First-principles data

Within r2SCAN, the O-site N dopant in low-density a-InGaZnO4 (5.24 g/cc) (charge -1, as a nitride ion, with N bonded to Zn at 1.90 Å, Zn at 1.93 Å, In at 2.04 Å, In at 2.11 Å) (remark: a learned potential made the glass) is found to have a highest harmonic wavenumber of the defect's atoms, with the host held of 705 cm-1 and a Bader charge of that N of -1.53 e.
Within optB88-vdW//r2SCAN+rVV10, butanal adsorbed on Si(100)-2×1:H, with a single H on every dimer atom (slab cell with a surface area of 1.18 nm²) (remark: not checked against measurements) is found to have a molecular adsorption energy (negative if bound) of -0.46 eV.
Within RPBE//rev-vdW-DF2, CHCOH(a) → CCOH(a) + H(a) on the Ru(10-11) facet is found to have an activation barrier from the adsorbed reactant of 0.70 eV and an energy of the transition state relative to the gas-phase reactant of -2.36 eV.
Within optB88-vdW//rev-vdW-DF2, scission of surface-bound SiCl3CH2CHCH2 into surface-bound CH2CHCH2 and SiCl3 on the Ni/Si termination of NiSi(111) (remark: the same calculation in rev-vdW-DF2 missed its lab check; only an estimate, as no saddle converged) is found to have an activation barrier from the adsorbed reactant of 2.20 eV and an energy of the transition state relative to the gas-phase reactant of 0.33 eV.
A self-supporting film (orientation (110), thickness 0.68 nm) of moly disilicide (space group I4/mmm) (conduction along [1-1-1] at 300 K, 3 atomic planes thick) was studied in RPBE on rescaled r2SCAN geometries (remark: not checked against measurements), where its ballistic conductance per width (Fermi level shifted by -0.2 eV) equals 7.03 G₀/nm, its ballistic conductance per width (Fermi level shifted by -0.1 eV) equals 5.76 G₀/nm, its ballistic conductance per width (Fermi level shifted by +0.1 eV) equals 4.32 G₀/nm and its ballistic conductance per width (Fermi level shifted by +0.2 eV) equals 3.46 G₀/nm.
Within PBEsol, tetragonal P42/nmc HfO2 with Mg substituting 3.12% of the cation sites and charge-compensating vacancies on 1.56% of the O sites (in-plane lattice fixed to the polar phase's (111) plane at -2% biaxial strain, most stable orientation of this phase, one Hf31MgO63 special quasirandom structure) (remark: not checked against measurements; the tetragonal cell is distorted, and is tetragonal only on average) is found to have a shortest edge of the pseudocubic cell of 5.052 Å, a middle edge of the pseudocubic cell of 5.055 Å and a longest edge of the pseudocubic cell of 5.149 Å.
The reaction HfCpCl3 → C5H4Cl3Hf* + H* (by C-H scission; HfCpCl3 = trichloro(cyclopentadienyl)hafnium) at a full inhibitor layer of butanethiol (bound by BuSH → C4H9* + S* + ½ H2; 2.7 per nm²) on W(110) (clean surface) (surface cell area 1.48 nm², p = 10 Pa) was studied in transition-state theory on rev-vdW-DF2//r2SCAN+rVV10 (remark: not checked against measurements; the inhibitors move aside, over an unknown barrier; with estimated vibrations), where its Arrhenius activation energy of the reaction from the adsorbed state (250 °C) equals 1.18 eV, its log10 of the rate constant of the reaction from the adsorbed state in s⁻¹ (250 °C) equals 0.8, its log10 of the reverse rate constant in s⁻¹ (250 °C) equals 3.8 and its log10 of the reaction probability per collision (250 °C) equals -11.5.
Within ωB97M-V//ωB97X-D3(BJ), the gas-phase dissociation TiF2Cl2⁺ → TiFCl2⁺ + F (remark: not checked against measurements) is found to have a dissociation energy at 0 K of 3.04 eV.
Within HSE06, N migration by the interstitial mechanism in HfZrO4 (space group Pc) (an ordered alloy, path: the lowest for long-range travel along one line, charge -3) (remark: not checked against measurements) is found to have a migration barrier of 1.29 eV.
Within r2SCAN, slip by 1/2[1-10] on (110) in TiN (space group Fm-3m) (under 3% tensile strain along the plane's normal, counting the work against that constant stress) (remark: not checked against measurements) is found to have a unstable stacking fault energy (relaxed only along the normal) of 931 mJ/m², a fraction of the slip at the energy's maximum (relaxed only along the normal) of 0.33 and a greatest restoring stress (relaxed only along the normal) of 17.97 GPa.
Within ωB97M-V/SMD//B3LYP-D4, aqueous-phase Hf–O bond scission by HF + H3O⁺ in the HfO2 model cluster Hf(OH)3-OHf(OH)3 (3 additional explicit water molecules, 1 M preassociated etchant, incoming ligand binds to the metal first) (remark: this method missed its lab check; the metal has fewer neighbors than in many solids, so may react far more easily than its film; the metal may hold too few waters; ωB97M-V's barriers on metals are below measured ones; forms with a further bridge, which can be much lower, were left out) is found to have a gas-phase electronic part of the Gibbs energy barrier at 25 °C of 93.6 kJ/mol, a continuum solvation part of the Gibbs energy barrier at 25 °C of -29.1 kJ/mol, a zero-point part of the Gibbs energy barrier at 25 °C of 1.6 kJ/mol, a thermal enthalpy part of the Gibbs energy barrier at 25 °C of -2.4 kJ/mol and an entropic (-TΔS) part of the Gibbs energy barrier at 25 °C of 3.9 kJ/mol.
Within r2SCAN-D4//rev-vdW-DF2, solid Ga(C7H13N)Cl2H (C7H13N has SMILES C1CN2CCC1CC2) (molecular crystal, space group Pbcm, 4 formula units per primitive cell) (remark: the same calculation in rev-vdW-DF2 missed its lab check on differences between like compounds) is found to have a static sublimation energy (no vibrations) of 103.9 kJ/mol, a sublimation enthalpy at 298 K of 99.2 kJ/mol and a D4 dispersion part of the static sublimation energy of 52.6 kJ/mol.
The reaction La(NMe2)2* + F* + Ga(NMe2)3(g) → La(NMe2)3* + GaF(NMe2)2(g) at a top La atom (originally bonded to 9 F) on LaF3(0001) slab (A = 1.33 nm² per surface cell) was studied in rev-vdW-DF2//r2SCAN+rVV10 (remark: not checked against measurements; a state may be metastable), where its reaction energy of the ligand's uptake equals 1.46 eV.
Within harmonic transition-state theory on rev-vdW-DF2, surface decomposition of PH3* to PH2* + H* on the Al termination of RuAl(100) (remark: this method missed its lab check on barriers; further bonds break past the saddle) is found to have a log10 of the forward rate constant in s⁻¹ (200 °C) of 7.5, a log10 of the forward rate constant in s⁻¹ (300 °C) of 8.6, a log10 of the forward rate constant in s⁻¹ (400 °C) of 9.3, a log10 of the backward rate constant in s⁻¹ (300 °C, per site at unit coverages) of 3.5 and a log10 of the reaction probability per collision from the gas (300 °C) of -2.0.
Within r2SCAN+rVV10, Ta on Mo's site beside O on S's site in free-standing monolayer 2H-MoS2 (remark: not checked against measurements) is found to have a formation energy when neutral (from bcc Ta, O2 gas, bcc Mo and α-S) of -2.06 eV.
Within DLPNO-CCSD(T)/CBS//B3LYP-D4 plus ωB97M-V/SMD solvation, the aqueous-phase reaction between HF and GeHF3 forming GeF4 and H2 (un-ionized molecules at 1 M in pure water, without explicit solvation) (remark: checked against only a few measurements; the continuum hydrates HF too weakly) is found to have a Gibbs energy of reaction at 25 °C of 15.8 kJ/mol.
Sn on the B site in zincblende boron monoarsenide (charge state +1) was studied in r2SCAN (remark: such values missed their lab check, which had only other elements), where its initial-state B 1s binding-energy shift from the perfect crystal (mean over 11 atoms 3.5 Å from the defect's centre) equals 0.46 eV.
Within r2SCAN, F interstitial migration in tantalum(III) nitride (space group P-6m2) (highest-energy transition state of 3D migration, F with 3 N and 4 Ta neighbors, host N off-site) is found to have a Bader charge of F of -0.80 e and a Bader volume of F of 6.8 Å³.
Within rev-vdW-DF2, MoN(CO) on Mo/N-terminated β-Mo2N(001) is found to have a Mo-N bond length within the adsorbate of 1.77 Å.
The reaction Si-O + HF → Si-F + H-O of one molecule with one Si-O bond in amorphous SiOCN (hydrogen content 11 at.%, cell composition Si40O40N18C10H14) (attack on one representative Si center with 2 O, 1 N and 1 C neighbors, breaking its 1.63 Å bond to the O that bridges 2 Si at 126°) was studied in PBE0-D3(BJ) on r2SCAN+rVV10 geometries (remark: the glass is a bond-switching model; the attacked bond doesn't fully break), where its computed gap of the cell at Γ (at the transition state) equals 6.51 eV and its computed gap of the cell at Γ (in the product) equals 6.31 eV.
Within PBEsol, ZrO2:(In,Ta) in the polar Pca2₁ phase, on 6.25% and 6.25% of cation sites respectively (zero pressure, one Zr28In2Ta2O64 SQS) (remark: not checked against measurements) is found to have a mean optical permittivity of 5.54.
Within B3LYP-D4/C-PCM with 12 explicit outer waters, [Cr(OH)2(H2O)3] in water (square pyramidal, quintet) is found to have a mean bond length from Cr to hydroxide of 2.024 Å, a mean bond length from Cr to water of 2.225 Å, a number of hydrogen bonds donated to the outer waters of 8 and a number of hydrogen bonds accepted from the outer waters of 6.
A Cl atom (in Cl4Ta; bonded to Ta; one of 2 alike) of the adsorbed product of the step O-H* + TaCl5 → O-TaCl4* + HCl on hydroxylated monoclinic HfO2(-111) surface (2.3 terminal OH/nm², 2.3 bridging OH/nm²) (coverage = 0.76/nm2) was studied in r2SCAN ΔSCF on r2SCAN+rVV10 geometries (remark: not checked against measurements; the product may have lower forms), where its core-level Cl 2p3/2 binding-energy shift (relative to Cl bonded to Ta in gaseous TaCl5, the mean over its unlike such atoms) equals -2.34 eV, its initial-state part of the Cl 2p3/2 shift (relative to Cl bonded to Ta in gaseous TaCl5, the mean over its unlike such atoms) equals -1.41 eV and its final-state (screening) part of the Cl 2p3/2 shift (relative to Cl bonded to Ta in gaseous TaCl5, the mean over its unlike such atoms) equals -0.93 eV.
Within r2SCAN-D4/SMD//B3LYP-D4 with 12 explicit outer waters, [Ru(H2O)6]³⁺(aq) + C2H3N3(aq) ⇌ [Ru(C2H3N3)(H2O)5]³⁺(aq) + H2O (ligand, in any protonation state: 1,2,3-triazole) (remark: the same calculation in ωB97M-V/SMD missed its lab check; the method's mean absolute error on like measurements is 1.9 log units) is found to have a log10 of the binding constant at 25 °C of 8.2.
Within transition-state theory on optB88-vdW//r2SCAN+rVV10, the reaction OH* + BuSH → SBu* + H2O (BuSH = butanethiol) on OH-functionalized 4H-SiC(0001) with one group on each top-layer Si atom (surface cell area 0.98 nm², p = 10 Pa) (remark: r2SCAN+rVV10 missed its lab check on sticking probabilities; a higher saddle may lie on the way; on the hexagonally stacked one of this polytype's two terraces) is found to have a log10 of the net rate per site in s⁻¹, ignoring competing reactions (150 °C) of -35.2, a log10 of the net rate per site in s⁻¹, ignoring competing reactions (250 °C) of -28.9, a log10 of the net rate per site in s⁻¹, ignoring competing reactions (350 °C) of -24.7 and a log10 of the net rate per site in s⁻¹, ignoring competing reactions (450 °C) of -21.6.
Within r2SCAN+rVV10, a surface O atom (bonded to 4 Al; 0.1 Å below the adsorbate-free surface's top heavy atom) beside the adsorbed product of the step MoCl5 → MoCl4* + Cl* on pristine α-Al2O3(0001) (coverage = 0.73/nm2) (remark: the product may have lower forms) is found to have a shortest bond length O-Al of 1.73 Å and a longest bond length O-Al of 2.01 Å.
Within PBE0-D3(BJ)/SMD//B3LYP-D4 with no outer waters, the ligand exchange [Sn(OH)4(H2O)2] + C6H8O7 → [Sn(C6H6O7)(OH)2(H2O)2] + 2 H2O in water (ligand, in any protonation state: citrate) (remark: not checked against measurements, and ωB97M-V/SMD's mean absolute error on binding constants is 8.1 log units) is found to have a log10 of the equilibrium constant at 25 °C of 9.3.
wurtzite-structure AlN containing 16.7 at.% calcium and 16.7 at.% hafnium relative to total cations ((0001) film, in-plane biaxial strain -2%, a single quasi-random Al32Ca8Hf8N48 configuration) was studied in r2SCAN+rVV10 (remark: not checked against measurements), where its static permittivity perpendicular to c (at fixed strain) equals 9.54 and its static permittivity along c (at fixed strain) equals 11.64.
the reaction [Pb(NO3)(H2O)4]⁺ + NO3⁻ ⇌ [Pb(NO3)2(H2O)2] + 2 H2O in aqueous solution (ligand, in any protonation state: nitrate) was studied in ωB97M-V/SMD//B3LYP-D4 with no outer waters (remark: this method missed its lab check; the method's mean absolute error on like measurements is 8.1 log units; a structure keeps a stray imaginary mode), where its log10 of the binding constant at 25 °C equals 4.8 and its standard Gibbs energy of reaction at 25 °C equals -27.5 kJ/mol.
the GeF2Br + Br⁺ + 2e⁻ channel in the electron ionization of gas-phase GeF2Br2 was studied in ωB97M-V//ωB97X-D3(BJ) (remark: not checked against measurements), where its thermochemical threshold energy at 0 K equals 14.88 eV.
The reaction O-Mo(NtBu)2(NMe2)* + H → O-Mo(NtBu)2(NMeCH2)* + H2 (hydrogen abstraction by a radical; following O-H* + Mo(NtBu)2(NMe2)2 → O-Mo(NtBu)2(NMe2)* + HNMe2; the grafted Mo is bonded to one O of the surface) on OH-terminated α-cristobalite SiO2(101), 4.9 single SiOH/nm² (lateral cell area of 1.63 nm²) was studied in ωB97M-V//r2SCAN+rVV10 (remark: not checked against measurements), where its adsorption energy before reaction (negative if bound) equals 0.15 eV, its reaction energy (from the separated reactants to the separated products) equals -0.72 eV, its reaction energy (from the separated reactants to the adsorbed products, before desorption) equals -0.79 eV and its desorption energy of the gaseous product equals 0.08 eV.
Within r2SCAN+rVV10, the reaction Cl(g) → Cl(surface) on Cl-adsorbed Pt(111) (θ = 5.0 Cl/nm², initially adsorbate-free surface) (A = 0.80 nm² per surface cell) (remark: this method missed its lab check; r2SCAN+rVV10's magnetism here may be an artefact) is found to have a mean reaction energy (from zero up to this coverage) of -2.90 eV.